Simulation summary

formula  functional  shortest interfacial C–Mo bond, adsorbate C to surface Mo [Å]  longest intra-adsorbate C-C bond length [Å]
cyclo[C(CCH)CCHCHCHCH] adsorbed on Mo(110)  rev-vdW-DF2  2.12  1.49